Formula & Space group & Case & Functional & Remark & Result \\
\hline
stannite-type CuMn2InSe4 & I-42m, no. 121 & neutral antisite copper on the manganese sublattice (Cu(Mn)), relative to the pure elements, supercell of 32 atoms & MACE-MPA-0 (machine-learned potential) & - & defect formation energy 0.21 eV \\
CdHgZn2Te4 & Cm, no. 8 & (010) face, 8.8 Å thick film & PBEsol & - & electron affinity 3.75 eV \\
FrCrSe2 & R-3m, no. 166 & - & HISS & - & calculated band gap 1.71 eV \\
ZrCuGa & P-6m2, no. 187 & (11-20) face, 6.2 Å thick film & HISS & - & work function 4.27 eV \\
CsRbPb2Br6 & P4/mmm & - & DD-r2SCANH & - & calculated band gap 3.08 eV \\
MgAlInSnO6 & R3, no. 146 & - & PBEsol & - & mean electron mass 0.26 electron masses \\
LaSe2 (lanthanum diselenide) & P2_1/c, no. 14 & bismuth-on-selenium substitution (Bi(Se)) (next to 1 Se), 1 of 16 replaced & r2SCAN+D4 & doubtful & net spin moment of the cell 0.110 μB; largest spin moment on one atom 0.025 μB \\
Ti4CrAlC2 & P-6m2, no. 187 & (11-20) face, 4.5 Å thick film & r²SCAN & doubtful & work function 3.56 eV \\
rutile ruthenium oxide & - & zirconium-on-ruthenium substitution (Zr(Ru)), 1 of 8 replaced & PET-OMAD-S (machine-learned potential) & - & substitution energy -5.74 eV \\
β-Sr2SiO4 & P21/c & Ni substituting for Si, 1 in 4 & PBEsol & - & calculated widest gap near the Fermi level 2.540 eV; calculated gap between filled and empty levels 0.000 eV \\
CsYSnCl6 & P312 & (11-20) surface, 7.2 Å film & PBEsol & - & mean distance to the nearest neighbour 2.622 Å; distance between the film's outermost nuclei 6.148 Å; shortest distance between two atoms 2.464 Å \\
Y2Cr2CSi2 & C2/m, no. 12 & (100) face, 4.3 Å thick film & PBEsol & - & surface energy 2.59 J/m² \\
Ta6W5Co & Immm & - & PBEsol & - & transverse speed of sound in a polycrystal 2.446 km/s; elastic Debye temperature 322.7 K \\
CrRh3 & Pm-3m, no. 221 & arsenic-on-rhodium substitution (As(Rh)), 1 of 24 replaced & GAM & doubtful: it includes the strain energy of another functional's geometry & substitution energy -0.92 eV \\
L12 TaCo3 & Pm-3m, no. 221 & beryllium-on-cobalt substitution (Be(Co)), with 8.33% beryllium & PBEsol & - & density of states within about 0.4 eV of the Fermi level 0.958 states/eV per atom \\
Ca2Cu3Ga & P6_3/mmc, no. 194 & (10-10) face, 9.2 Å thick film & HISS & - & work function 2.43 eV \\
Ra2CuPoO6 & Fm-3m, no. 225 & neutral oxygen-site vacancy (V(O)), supercell size: 40 atoms & r²SCAN & - & largest shift of a host atom 0.231 Å \\
Rh2Pd3 & R-3m, no. 166 & - & PBEsol+DMFT & - & largest lasting moment of a d shell in the paramagnet 0.197 μB; largest instantaneous moment of a d shell 1.350 μB; mass enhancement of the quasiparticles 1.232 \\
Li2HgSiSe4 & Pmn2_1, no. 31 & - & PBEsol & - & lattice constant a 8.015 Å; lattice constant b 7.081 Å; lattice constant c 6.697 Å; density 4.879 g/cm³; mean distance to the nearest neighbour 2.378 Å; mean distance from Li to its 4 nearest neighbours 2.516 Å \\
LuOBr & R-3m & sheet, 2 layers & rVV10 & - & cleavage energy 0.30 J/m² \\
MgGa2 & P6_3/mmc, no. 194 & (0001) face, 6.8 Å thick film & optB88-vdW & doubtful: the cells may differ in a second way, such as a distortion that only some of them made, so their differences needn't come from the stated change & work function 3.73 eV \\
AuTlS2 & P4/mbm, no. 127 & (100) face, 14.8 Å thick film & PBEsol & - & electron affinity 4.98 eV \\
Ti6Zn5CoN2 & Imma, no. 74 & distant dopant pair & HSE06 & doubtful: it includes the strain energy of another functional's geometry & interaction energy of the pair (negative for attraction) -0.093 eV \\
Ge5Si7 & Pm & P substituting for Si (site 3 of 7), 1 in 14 & r²SCAN & - & lattice constant a 5.492 Å; lattice constant b 3.927 Å; lattice constant c 11.69 Å; mean distance from the doped site to its 4 nearest neighbours 2.367 Å; change in volume per atom -0.775 % \\
Ti4RhAg & - & (110) film, about 8 Å thick, with Cu for the outermost Rh & HSE06 & doubtful & work function 3.85 eV \\
Hf2Zr2SnS10 & C2/m, no. 12 & ultrathin sheet, 1-layer slab & r2SCAN+D3(BJ) & - & electron affinity 5.48 eV \\
MgZrTiO5 & Cmc2_1, no. 36 & antimony-on-titanium substitution (Sb(Ti)), 1 of 6 replaced & Hartree-Fock & - & net spin moment of the cell 1 μB; largest spin moment on one atom 0.196 μB \\
Fe2Co4PdPt5 & Cm, no. 8 & - & SevenNet-l3i5 (machine-learned potential) & - & volume 13.5 Å³ per atom \\
CuCrSnSe4 & Imma & - & r²SCAN & - & energy of formation -0.57 eV per atom \\
K3OBr & P4/mbm & (100) surface, 18.2 Å film & r²SCAN & - & calculated band gap 0.91 eV \\
In2STe2 & Fdd2 & neutral Ne interstitial, 30-atom cell & r²SCAN & - & calculated widest gap near the Fermi level 1.496 eV; calculated gap between filled and empty levels 1.496 eV \\
SrAu2SnS4 & I222 & - & PET-OMat-S (machine-learned potential) & - & energy of formation -0.71 eV per atom \\